r2SCAN meta-GGA run on HfPdGa2 (Pnma) finished: volume = 16.4 Å³ per atom
r2SCAN meta-GGA run on Ca2CuP (Amm2) finished: wavelength (dip in reflectance) = 390 nm, reflectance (dip in reflectance) = 32 %